Ge<sub>4</sub>S<sub>5</sub> [P-3m1]
functional: r2SCAN+rVV10
magnetic moment per atom: 0.00 μ_B/atom

Cu<sub>2</sub>SiSe<sub>3</sub> [Cc]
functional: r2SCANh
magnetic moment per atom: 0.00 μ_B/atom

Ba<sub>2</sub>Pd<sub>2</sub>Au [Cmce]
functional: r²SCAN
magnetic moment per atom: 0.00 μ_B/atom

Cs4MgBi2 [Pbca]
functional: r²SCAN
magnetic moment per atom: 0.00 μ_B/atom

Zr<sub>2</sub>Ta<sub>2</sub>O<sub>9</sub> [Amm2]
functional: HSE
magnetic moment per atom: 0.00 μ_B/atom

Os<sub>3</sub>H [R-3c]
functional: r²SCAN
magnetic moment per atom: 0.00 μ_B/atom

Y<sub>4</sub>CuTe<sub>4</sub> [Pnma]
functional: r²SCAN
magnetic moment per atom: 0.00 μ_B/atom

Cu3AgSnP10 [R3m]
functional: HSE
magnetic moment per atom: 0.00 μ_B/atom

SrHfV<sub>2</sub>O<sub>8</sub> [P-1]
functional: r2SCAN+U
magnetic moment per atom: 0.00 μ_B/atom

Na<sub>2</sub>SrN<sub>6</sub> [Immm]
functional: r²SCAN
remark: the magnetic order is undecided
magnetic moment per atom: 0.08 μ_B/atom

LuHf2B2N2 [R-3m]
functional: optB86b-vdW
magnetic moment per atom: 0.00 μ_B/atom

Ba<sub>3</sub>Al<sub>2</sub>Ge<sub>3</sub> [P-62m]
functional: vdW-DF3-opt2
magnetic moment per atom: 0.00 μ_B/atom